{"formula": "GeH3K", "sg": "No. 11", "xc": "DFT-HSE06", "volume per atom [Å³/atom]": 17.3}
{"formula": "FeS4V2", "sg": "No. 12", "xc": "DFT-r2SCAN", "volume per atom [Å³/atom]": 15.6}